Computed values

## InGaZnO4 [P2/m], Pt on Ga's site, Ga and Zn ordered in rows, charge +2, spin 1/2, about C1 symmetry, nucleus: Ga with 5 O at 1.85 to 2.17 Å, 3.42 Å from the atom with the most spin
r2SCAN on HSE06 geometries results
⁶⁹Ga nuclear quadrupole coupling eQV_zz/h: 20.9 MHz
integrated spin magnetization in the atom's Voronoi volume: 0.008 electrons